[r2SCAN meta-GGA] ordered Hf₀.₅Zr₀.₅O₂ (Pc), Si–Sc complex (Si_{Hf}–Sc_{Hf}), ferroelectric orthorhombic phase with alternating (001) planes of Hf and Zr, q = -1: q_Bader(O) for one atom 1.4 Å from the defect center = -1.49 e, q_Bader(O) for one atom 1.5 Å from the defect center = -1.29 e, q_Bader(O) for one atom 2.3 Å from the defect center = -1.47 e, q_Bader(O) for one atom 2.4 Å from the defect center = -1.36 e, q_Bader(O) for one atom 2.6 Å from the defect center = -1.51 e, q_Bader(O) for one atom 2.8 Å from the defect center = -1.33 e
[r2SCAN meta-GGA] ZrSiO4 (I41/amd), vacancy of Si next to interstitial H, charge -3: q_Bader(O) for one atom 3.7 Å from the defect center = -1.49 e, q_Bader(Zr) for one atom 3.8 Å from the defect center = 2.67 e